{"compound": "P1 Pb1 Sb1 Zn2", "space_group": "P4mm, no. 99", "system": "at a pressure of 1 GPa", "method": "DFT-r2SCAN", "mean density of states in a window of roughly ±0.2 eV centred on EF [states/eV per atom]": 0.353}
{"compound": "L12 AgPt3", "system": "under uniaxial strain of -3% in the [001] direction", "method": "PW91", "mean density of states in a window of roughly ±0.2 eV centred on EF [states/eV per atom]": 0.919, "average band velocity magnitude at EF [10⁵ m/s]": 4.174}